Calculated properties

Crystal & Symmetry & System & Theory & Remark & ¹³C Fermi contact term a [MHz] & Dipolar part of the ¹³C hyperfine interaction, (A∥ − A_iso)/2 [MHz] \\
\hline
3C-SiC & F-43m & complex formed by a vacant Si site and O on the C site (Va_Si–O_C), 3C polytype, charge 0, spin 1, about C3v symmetry, nucleus: C with 4 Si at 1.88 to 1.91 Å, 2.98 Å from the atom with the most spin, mean of 6 alike & r²SCAN on HSE06 geometries & in a test radical the isotropic part was over 25% off the all-electron value & 7.56 & 1.81 \\